With HSE, we obtain for N on As's site next to Si on Ga's site in zinc-blende GaAs (space group F-43m) (charge 0, spin 1/2, about Cs symmetry, nucleus: As with 1 Si at 2.45 Å and 3 Ga at 2.48 to 2.51 Å, 2.45 Å from the atom with the most spin, mean of 2 alike) (remark: this charge is never the stable one; probably depends on the cell's size; rough, as it's sensitive to the k-mesh; the isotropic part lacks core polarization; in a test radical the isotropic part was over 25% off the all-electron value) a Fermi contact hyperfine constant of ⁷⁵As of 127 MHz and a ⁷⁵As anisotropic HFCC (A∥ − A_iso)/2 of 5.75 MHz.